Calculated properties

Formula, Case, Method, Remark, Stable charge with the Fermi level at the VBM of amorphous La2O3 [e], Stable charge with the Fermi level at the CBM of amorphous La2O3 [e]
O-deficient site (V_O) with added H close to the a-La2O3/a-SiO2 interface, 6.0 Å into the amorphous SiO2 from interface 1, TASK, one site in one model; shallow levels aren't counted; the passivant doesn't stay bonded at the defect; includes a wider rearrangement of the stack; its depth differs with its charge, 3, -1
an O vacancy near the interface of amorphous La2O3 on amorphous HfO2, "4.5 Å into the amorphous La2O3 from interface 2, at a site bonded to 4 La", r²SCAN, one site in one model; shallow levels aren't counted; a lower structure may be missing, 2, 0.00